Relaxed structures from a DFT study of a free-standing (001) film of 6 cation layers cut from monoclinic (P21/c) Hf0.5Zr0.5O2; Hf and Zr in alternate planes, 2×1 cell, bare, doped with 1 Ca for Hf and 1 O vacancy per 53 Å² cell

They can include metastable forms, forms that only their symmetry keeps from distorting, and reference structures, such as a clean host or a free molecule. Many lattices were held, and may come from another functional. Learned potentials proposed many of the starting structures, and made any amorphous part.

A film (1 Ca, 11 Hf, 47 O and 12 Zr atoms), relaxed in r2SCAN+rVV10:
71
Lattice="10.2174 0 0 0 5.2076 0 0 0 29.3" pbc="T T F"
O 9.233 1.487 6.979
O 6.884 4.346 7.043
O 4.023 4.418 7.093
O 1.089 4.11 7.221
Hf 8.052 0.37 8.029
Zr 5.489 3.406 7.997
Zr 0.12 2.693 8.119
Hf 2.563 4.869 8.332
O 6.708 1.76 8.594
O 1.66 1.504 8.655
O 8.953 3.99 9.138
O 3.886 3.608 9.469
O 3.848 0.955 9.608
O 9.116 1.359 9.648
O 6.34 4.074 9.791
O 1.267 3.844 9.878
Hf 2.62 2.319 10.514
Hf 7.602 2.508 10.454
Zr 9.965 5.017 10.848
Zr 4.809 4.983 10.931
O 6.364 1.178 11.322
O 1.267 1.076 11.366
O 8.369 3.935 11.795
O 3.239 3.873 11.954
O 3.678 1.318 12.201
O 8.778 1.356 12.153
O 0.535 4.206 12.661
O 5.7 4.168 12.679
Hf 7.267 0.269 13.092
Hf 2.139 0.221 13.152
Zr 9.5 2.821 13.496
Zr 4.363 2.841 13.562
O 0.904 1.617 13.951
O 5.985 1.597 13.957
O 7.925 3.952 14.452
O 2.792 3.95 14.551
O 8.361 1.295 14.729
O 3.25 1.283 14.823
O 0.068 3.567 15.354
O 5.178 3.614 15.388
Hf 6.824 2.41 15.711
Hf 1.709 2.389 15.787
Zr 9.085 5.028 16.113
Zr 3.919 4.995 16.226
O 0.517 0.959 16.541
O 5.536 1.046 16.591
O 7.459 3.95 17.083
O 2.36 3.881 17.174
O 7.926 1.404 17.296
O 2.821 1.334 17.485
O 9.864 4.265 17.945
O 4.714 4.245 18.138
Hf 6.387 0.302 18.342
Hf 1.324 0.149 18.432
Zr 8.559 2.918 18.685
Zr 3.47 2.78 18.946
O 10.177 1.6 19.073
O 5.057 1.45 19.36
O 7.019 4.034 19.694
O 1.925 3.875 19.788
O 7.589 1.392 19.858
O 2.281 1.265 20.108
O 9.424 3.701 20.528
Zr 0.591 2.286 20.805
Hf 6.19 2.535 21.038
O 4.311 3.232 20.972
Ca 4.024 0.188 21.095
Zr 8.06 5.11 21.405
O 6.139 0.763 21.915
O 9.735 1.023 21.896
O 7.306 3.537 22.321

A film (1 Ca, 11 Hf, 47 O and 12 Zr atoms), relaxed in r2SCAN+rVV10:
71
Lattice="10.2174 0 0 0 5.2076 0 0 0 29.3" pbc="T T F"
O 9.142 1.446 6.988
O 6.821 4.327 6.996
O 3.947 4.391 7.053
O 1.025 4.051 7.19
Zr 5.42 3.388 7.944
Hf 7.953 0.337 8.039
Zr 0.035 2.662 8.105
Hf 2.487 4.832 8.301
O 6.615 1.746 8.585
O 1.556 1.451 8.658
O 8.894 3.972 9.119
O 3.827 3.574 9.434
O 3.773 0.924 9.552
O 9.016 1.341 9.665
O 6.293 4.097 9.717
O 1.21 3.822 9.849
Hf 7.505 2.501 10.44
Hf 2.553 2.283 10.476
Zr 9.903 4.986 10.833
Zr 4.747 4.963 10.885
O 6.292 1.164 11.32
O 1.19 1.066 11.375
O 8.33 3.892 11.767
O 3.193 3.844 11.924
O 3.621 1.276 12.133
O 8.712 1.296 12.191
O 0.503 4.134 12.612
O 5.695 4.071 12.56
Hf 2.087 0.186 13.118
Hf 7.193 0.219 13.086
Zr 4.331 2.797 13.504
Zr 9.45 2.786 13.481
O 0.805 1.52 13.987
O 5.892 1.491 13.984
O 7.896 3.922 14.417
O 2.759 3.903 14.528
O 3.208 1.264 14.714
O 8.264 1.273 14.797
O 5.208 3.647 15.23
O 0.066 3.613 15.289
Hf 1.688 2.371 15.726
Hf 6.717 2.35 15.748
Zr 8.984 4.95 16.083
Zr 3.909 4.96 16.186
O 0.306 1.08 16.599
O 5.441 1.129 16.721
O 7.482 3.818 17.051
O 2.304 3.857 17.166
O 2.719 1.242 17.254
O 7.851 1.244 17.47
O 4.835 4.152 17.841
O 9.874 4.127 17.891
Zr 1.238 0.183 18.2
Hf 6.329 0.092 18.403
Zr 8.651 2.745 18.705
Ca 3.627 2.617 18.837
O -0.001 1.485 19.231
O 5.082 1.094 19.676
O 7.308 3.946 19.662
O 2.315 0.923 19.998
O 7.632 1.316 20.28
O 9.726 3.591 20.519
O 4.872 3.688 20.563
Hf 0.863 2.167 20.941
Zr 3.834 0.017 21.072
O 2.308 3.579 21.065
Hf 6.178 2.412 21.245
Zr 8.518 4.923 21.318
O 9.995 0.927 22.06
O 4.952 1.172 22.261
O 7.323 3.69 22.312

A film (1 Ca, 11 Hf, 47 O and 12 Zr atoms), relaxed in r2SCAN+rVV10:
71
Lattice="10.2174 0 0 0 5.2076 0 0 0 29.4" pbc="T T F"
O 9.166 1.496 7.021
O 3.972 4.44 7.115
O 6.836 4.357 7.066
O 1.039 4.107 7.243
Zr 5.434 3.421 8.015
Hf 7.983 0.382 8.073
Zr 0.059 2.705 8.151
Hf 2.506 4.878 8.355
O 6.638 1.773 8.638
O 1.588 1.505 8.695
O 8.902 4.008 9.174
O 3.835 3.612 9.485
O 3.784 0.963 9.634
O 9.046 1.379 9.69
O 6.296 4.105 9.803
O 1.219 3.863 9.896
Hf 2.562 2.331 10.539
Hf 7.534 2.522 10.497
Zr 9.907 5.025 10.876
Zr 4.76 4.995 10.951
O 1.195 1.105 11.413
O 6.298 1.203 11.376
O 8.321 3.942 11.838
O 3.203 3.878 11.963
O 3.615 1.314 12.226
O 8.717 1.357 12.194
O 0.51 4.165 12.64
O 5.68 4.146 12.668
Hf 7.219 0.274 13.144
Hf 2.069 0.221 13.165
Zr 9.442 2.831 13.532
Zr 4.338 2.843 13.564
O 0.793 1.551 14.038
O 5.919 1.562 14.024
O 2.766 3.955 14.535
O 7.882 3.951 14.518
O 3.166 1.309 14.841
O 8.316 1.308 14.773
O 0.088 3.672 15.306
O 5.175 3.663 15.339
Hf 1.613 2.397 15.804
Hf 6.806 2.418 15.768
Zr 3.872 4.998 16.157
Zr 9.025 5.006 16.223
O 5.425 1.126 16.638
O 0.344 1.157 16.766
O 2.367 3.86 17.133
O 7.412 3.914 17.182
O 7.835 1.302 17.307
O 2.749 1.289 17.523
O 4.771 4.174 17.947
O 9.924 4.214 17.913
Zr 6.36 0.236 18.243
Hf 1.215 0.136 18.457
Zr 3.537 2.796 18.765
Ca 8.721 2.679 18.907
O 5.113 1.536 19.269
O 10.195 1.158 19.73
O 2.196 3.998 19.73
O 7.426 0.97 20.042
O 2.531 1.37 20.337
O 4.61 3.633 20.575
O 9.989 3.746 20.634
Hf 5.974 2.214 20.977
Zr 8.955 0.082 21.114
O 7.42 3.624 21.054
Hf 1.082 2.471 21.305
Zr 3.414 4.973 21.376
O 4.899 0.97 22.107
O 10.067 1.229 22.314
O 2.225 3.742 22.379

A film (1 Ca, 11 Hf, 47 O and 12 Zr atoms), relaxed in r2SCAN+rVV10:
71
Lattice="10.2174 0 0 0 5.2076 0 0 0 29.4" pbc="T T F"
O 9.096 1.465 6.998
O 6.767 4.356 6.995
O 3.905 4.472 7.083
O 1.01 4.036 7.209
Hf 7.887 0.37 8.044
Zr 5.364 3.43 7.952
Zr 10.19 2.682 8.126
Hf 2.434 4.859 8.334
O 6.557 1.789 8.586
O 1.444 1.441 8.758
O 8.847 4.011 9.106
O 3.76 3.589 9.451
O 3.69 0.954 9.6
O 8.949 1.377 9.669
O 6.234 4.146 9.712
O 1.157 3.865 9.88
Hf 7.452 2.548 10.446
Hf 2.479 2.314 10.527
Zr 9.866 5.041 10.833
Zr 4.69 4.99 10.904
O 6.23 1.202 11.304
O 1.092 1.165 11.506
O 8.292 3.972 11.729
O 3.143 3.873 11.94
O 3.542 1.289 12.185
O 8.655 1.384 12.178
O 0.479 4.13 12.603
O 5.658 4.094 12.561
Hf 7.171 0.257 13.057
Hf 2.008 0.203 13.19
Zr 4.283 2.822 13.499
Zr 9.439 2.813 13.512
O 5.845 1.512 13.943
O 0.645 1.382 14.245
O 7.966 4.022 14.356
O 2.726 3.905 14.518
O 3.126 1.272 14.779
O 8.227 1.369 14.753
O 5.162 3.634 15.232
O 0.143 3.736 15.301
Hf 6.663 2.336 15.71
Hf 1.652 2.392 15.875
Zr 9.096 5.116 16.041
Zr 3.876 4.973 16.151
O 5.486 0.97 16.601
O 7.578 3.821 16.879
O 0.147 1.605 17.084
O 2.474 3.79 17.14
O 7.794 1.249 17.311
O 2.85 1.27 17.383
O 4.904 4.016 17.878
O 9.726 4.409 17.894
Hf 6.486 0.013 18.331
Zr 8.873 2.691 18.328
Ca 1.383 0.027 18.597
Zr 3.726 2.613 18.712
O 5.29 1.362 19.243
O 7.381 3.646 19.453
O 2.351 3.646 19.834
O 7.7 0.953 20.026
O 9.914 3.13 20.181
O 2.658 1.141 20.306
O 4.825 3.531 20.567
Hf 6.265 2.186 20.98
Zr 8.69 4.61 20.966
Hf 1.315 2.383 21.159
O 0.093 0.654 21.36
Zr 3.587 4.806 21.381
O 5.088 0.879 21.956
O 7.556 3.407 22.041
O 2.337 3.552 22.405

A film (1 Ca, 11 Hf, 47 O and 12 Zr atoms), relaxed in r2SCAN+rVV10:
71
Lattice="10.2174 0 0 0 5.2076 0 0 0 29.3" pbc="T T F"
O 9.11 1.489 6.994
O 6.786 4.372 7.005
O 3.915 4.435 7.06
O 0.999 4.09 7.196
Hf 7.919 0.383 8.046
Zr 5.387 3.433 7.955
Zr 0.003 2.705 8.112
Hf 2.456 4.877 8.309
O 6.582 1.792 8.595
O 1.517 1.491 8.677
O 8.864 4.019 9.121
O 3.795 3.621 9.444
O 3.739 0.972 9.561
O 8.984 1.389 9.669
O 6.262 4.146 9.726
O 1.181 3.872 9.855
Hf 7.476 2.55 10.448
Hf 2.521 2.331 10.487
Zr 9.876 5.036 10.835
Zr 4.716 5.013 10.895
O 6.257 1.218 11.332
O 1.151 1.127 11.399
O 8.303 3.946 11.768
O 3.164 3.896 11.933
O 3.587 1.327 12.141
O 8.676 1.349 12.193
O 5.665 4.125 12.572
O 0.484 4.166 12.602
Hf 2.057 0.23 13.127
Hf 7.16 0.275 13.096
Zr 9.422 2.835 13.479
Zr 4.3 2.851 13.519
O 0.75 1.533 14.031
O 5.856 1.541 14.004
O 7.869 3.956 14.405
O 2.732 3.955 14.537
O 3.176 1.322 14.71
O 8.229 1.306 14.8
O 0.054 3.697 15.263
O 5.177 3.711 15.251
Hf 1.642 2.425 15.723
Hf 6.704 2.419 15.76
Zr 8.939 4.979 16.092
Zr 3.906 5.046 16.198
O 0.199 1.205 16.709
O 5.395 1.244 16.77
O 7.457 3.892 17.017
O 2.652 1.293 17.207
O 2.304 3.91 17.159
O 7.83 1.295 17.444
O 9.901 4.024 17.874
O 4.82 4.273 17.902
Hf 1.199 0.179 18.156
Zr 6.336 0.194 18.46
Zr 8.777 2.603 18.749
Ca 3.624 2.672 18.724
O 10.02 1.069 19.439
O 7.33 3.868 19.599
O 5.049 1.301 19.701
O 2.275 0.734 19.834
O 7.557 1.3 20.202
O 9.969 3.417 20.598
O 4.48 3.765 20.873
Hf 0.851 1.739 21.153
Hf 6.182 2.644 21.158
Zr 8.572 4.879 21.172
Zr 3.937 0.479 21.309
O 9.84 0.742 22.226
O 2.484 1.521 22.225
O 7.382 3.796 22.241
O 5.425 1.265 22.306

A film (1 Ca, 11 Hf, 47 O and 12 Zr atoms), relaxed in r2SCAN+rVV10:
71
Lattice="10.2174 0 0 0 5.2076 0 0 0 29.3" pbc="T T F"
O 9.108 1.501 6.987
O 6.786 4.365 7.019
O 3.921 4.449 7.068
O 0.99 4.106 7.2
Hf 7.925 0.388 8.039
Zr 5.384 3.429 7.966
Zr 0.003 2.711 8.112
Hf 2.454 4.884 8.31
O 6.582 1.783 8.604
O 1.527 1.505 8.661
O 8.853 4.018 9.133
O 3.785 3.619 9.438
O 3.731 0.97 9.585
O 8.989 1.389 9.655
O 6.249 4.125 9.75
O 1.171 3.873 9.855
Hf 2.512 2.338 10.494
Hf 7.479 2.535 10.46
Zr 9.861 5.036 10.834
Zr 4.71 5.004 10.902
O 6.243 1.216 11.344
O 1.142 1.121 11.382
O 8.278 3.956 11.793
O 3.159 3.887 11.915
O 3.566 1.319 12.177
O 8.662 1.371 12.154
O 5.647 4.13 12.599
O 0.464 4.173 12.601
Hf 2.02 0.231 13.126
Hf 7.173 0.274 13.1
Zr 4.297 2.846 13.508
Zr 9.398 2.839 13.496
O 0.736 1.55 14.015
O 5.855 1.538 14.006
O 2.724 3.943 14.475
O 7.841 3.957 14.471
O 8.269 1.319 14.722
O 3.115 1.296 14.791
O 0.048 3.697 15.277
O 5.148 3.701 15.257
Hf 6.746 2.428 15.713
Hf 1.586 2.419 15.768
Zr 3.811 4.977 16.114
Zr 9.009 5.05 16.184
O 5.309 1.195 16.671
O 0.278 1.236 16.773
O 2.344 3.87 17.064
O 7.403 3.926 17.121
O 7.752 1.314 17.216
O 2.714 1.284 17.445
O 4.791 4.026 17.875
O 9.904 4.284 17.916
Hf 6.298 0.191 18.143
Zr 1.199 0.204 18.47
Zr 3.627 2.631 18.75
Ca 8.704 2.696 18.737
O 4.903 1.11 19.402
O 2.187 3.886 19.624
O 10.13 1.318 19.709
O 7.357 0.696 19.839
O 2.428 1.314 20.206
O 4.814 3.428 20.602
O 9.571 3.778 20.884
Hf 5.93 1.751 21.134
Hf 1.048 2.653 21.171
Zr 3.426 4.885 21.188
Zr 9.02 0.49 21.311
O 4.717 0.752 22.216
O 7.575 1.576 22.195
O 0.295 1.268 22.313
O 2.246 3.802 22.263

A film (1 Ca, 11 Hf, 47 O and 12 Zr atoms), relaxed in r2SCAN+rVV10:
71
Lattice="10.2174 0 0 0 5.2076 0 0 0 29.2" pbc="T T F"
O 6.615 4.496 6.979
O 8.871 1.659 7.101
O 3.733 4.736 7.199
O 1.009 3.849 7.319
Zr 5.183 3.604 7.923
Hf 7.623 0.555 8.103
Zr 9.954 2.784 8.317
Hf 2.232 4.893 8.476
O 6.209 1.912 8.693
O 8.835 4.389 9.027
O 0.942 1.285 9.239
O 3.551 3.6 9.488
O 3.403 0.99 9.693
O 8.583 1.677 9.738
O 6.057 4.328 9.651
O 1.013 3.927 10.035
Hf 7.009 2.645 10.596
Hf 2.317 2.385 10.729
Zr 9.772 0.159 10.758
Zr 4.482 5.035 10.95
O 6.023 1.121 11.43
O 8.237 3.998 11.6
O 0.759 1.758 11.973
O 3.162 3.811 12.04
O 8.38 1.407 12.134
O 3.494 1.298 12.204
O 5.753 3.819 12.349
O 0.158 4.514 12.555
Hf 7.15 0.095 13.04
Zr 9.5 2.842 13.098
Ca 1.989 0.075 13.365
Zr 4.365 2.689 13.504
O 5.909 1.34 14.05
O 8.012 3.804 14.315
O 8.446 1.129 14.694
O 3.011 3.784 14.67
O 3.234 1.288 14.924
O 0.281 3.313 14.993
O 5.464 3.651 15.177
Hf 6.986 2.297 15.638
Hf 1.917 2.468 15.922
Zr 9.25 4.828 15.909
Zr 4.199 4.962 16.088
O 0.723 0.798 16.275
O 5.713 1.065 16.638
O 7.751 3.773 16.962
O 2.673 3.892 17.161
O 8.166 1.205 17.367
O 2.928 1.334 17.552
O 10.195 4 17.698
O 5.044 4.15 17.906
Hf 1.432 0.115 18.316
Hf 6.597 0.206 18.362
Zr 8.859 2.752 18.639
Zr 3.787 2.8 18.8
O 0.276 1.537 19.122
O 5.371 1.551 19.255
O 7.417 3.931 19.563
O 2.295 3.998 19.659
O 7.727 1.271 20.121
O 2.638 1.339 20.29
O 9.849 3.706 20.391
O 4.709 3.668 20.588
Hf 1.064 2.436 21.048
Hf 6.183 2.387 21.078
Zr 8.59 4.951 21.254
Zr 3.449 4.981 21.368
O 10.086 1.065 21.873
O 5.036 1.029 21.968
O 7.389 3.649 22.16
O 2.173 3.697 22.221

A film (1 Ca, 11 Hf, 47 O and 12 Zr atoms), relaxed in r2SCAN+rVV10:
71
Lattice="10.2174 0 0 0 5.2076 0 0 0 29.2" pbc="T T F"
O 6.595 4.481 6.978
O 8.851 1.648 7.098
O 3.713 4.721 7.197
O 0.988 3.838 7.315
Zr 5.163 3.59 7.922
Hf 7.603 0.543 8.099
Zr 9.934 2.773 8.314
Hf 2.211 4.88 8.474
O 6.187 1.897 8.691
O 8.814 4.378 9.023
O 0.921 1.272 9.235
O 3.53 3.586 9.486
O 3.383 0.975 9.691
O 8.562 1.665 9.734
O 6.036 4.313 9.651
O 0.992 3.913 10.031
Hf 6.988 2.63 10.594
Hf 2.296 2.371 10.725
Zr 9.751 0.147 10.754
Zr 4.461 5.02 10.948
O 6.002 1.106 11.43
O 8.215 3.984 11.597
O 0.737 1.743 11.968
O 3.14 3.797 12.038
O 8.358 1.392 12.132
O 3.472 1.284 12.203
O 5.73 3.804 12.348
O 0.139 4.498 12.549
Hf 7.128 0.08 13.039
Zr 9.479 2.83 13.093
Ca 1.967 0.061 13.363
Zr 4.341 2.676 13.502
O 5.884 1.324 14.049
O 7.988 3.786 14.312
O 8.42 1.109 14.693
O 2.986 3.768 14.669
O 3.21 1.273 14.924
O 0.258 3.295 14.989
O 5.439 3.634 15.178
Hf 6.961 2.279 15.635
Hf 1.891 2.451 15.922
Zr 9.226 4.81 15.908
Zr 4.174 4.946 16.089
O 0.698 0.78 16.275
O 5.689 1.048 16.639
O 7.729 3.753 16.959
O 2.651 3.872 17.16
O 8.144 1.184 17.365
O 2.903 1.314 17.552
O 10.176 3.976 17.693
O 5.021 4.131 17.905
Hf 1.409 0.093 18.317
Hf 6.574 0.187 18.361
Zr 8.838 2.731 18.634
Zr 3.765 2.781 18.798
O 0.251 1.512 19.123
O 5.346 1.53 19.256
O 7.397 3.91 19.558
O 2.274 3.977 19.659
O 7.703 1.25 20.117
O 2.615 1.318 20.292
O 9.829 3.686 20.386
O 4.687 3.648 20.588
Hf 1.04 2.415 21.048
Hf 6.16 2.366 21.077
Zr 8.569 4.931 21.247
Zr 3.427 4.961 21.369
O 10.061 1.046 21.873
O 5.015 1.008 21.968
O 7.368 3.63 22.154
O 2.149 3.678 22.222

A film (1 Ca, 11 Hf, 47 O and 12 Zr atoms), relaxed in r2SCAN+rVV10:
71
Lattice="10.2174 0 0 0 5.2076 0 0 0 29.3" pbc="T T F"
O 9.184 1.492 7.014
O 6.859 4.339 7.02
O 3.982 4.467 7.144
O 1.089 4.037 7.272
Zr 5.452 3.419 7.98
Hf 7.983 0.371 8.051
Zr 0.025 2.696 8.185
Hf 2.507 4.848 8.403
O 6.624 1.756 8.611
O 1.481 1.437 8.876
O 8.94 4.053 9.139
O 3.837 3.558 9.495
O 3.742 0.923 9.633
O 9.041 1.411 9.662
O 6.319 4.126 9.74
O 1.251 3.915 9.986
Hf 2.526 2.303 10.55
Hf 7.519 2.489 10.498
Zr 4.813 4.994 10.901
Zr 9.874 5.105 10.938
O 6.215 1.218 11.342
O 8.343 3.912 11.733
O 1.134 1.384 11.759
O 3.215 3.854 11.982
O 8.593 1.228 12.074
O 3.673 1.277 12.18
O 5.686 4.049 12.62
O 0.477 4.447 12.769
Hf 2.229 0.041 13.082
Zr 7.275 0.135 13.149
Ca 9.551 2.679 13.402
Zr 4.423 2.741 13.544
O 5.924 1.448 14.04
O 7.881 3.862 14.538
O 2.855 3.86 14.566
O 2.957 1.24 14.732
O 8.365 1.151 14.812
O 0.168 3.421 15.411
O 5.212 3.539 15.378
Hf 6.924 2.349 15.739
Hf 1.799 2.467 15.948
Zr 9.118 4.878 16.091
Zr 4.042 4.99 16.173
O 0.604 0.881 16.442
O 5.605 1.006 16.614
O 7.558 3.836 17.133
O 2.492 3.916 17.189
O 7.999 1.301 17.459
O 2.884 1.358 17.515
O 4.836 4.242 18.006
O 9.93 4.241 18.002
Hf 1.313 0.222 18.408
Hf 6.456 0.237 18.423
Zr 3.622 2.839 18.85
Zr 8.683 2.825 18.781
O 0.163 1.677 19.175
O 5.25 1.637 19.26
O 2.113 4.011 19.717
O 7.21 3.987 19.707
O 7.581 1.313 20.219
O 2.471 1.331 20.258
O 4.52 3.68 20.65
O 9.617 3.676 20.603
Hf 0.902 2.446 21.11
Hf 6.017 2.427 21.138
Zr 3.269 4.991 21.415
Zr 8.385 4.973 21.389
O 9.959 1.047 21.934
O 4.853 1.046 21.985
O 2.035 3.685 22.284
O 7.169 3.669 22.286
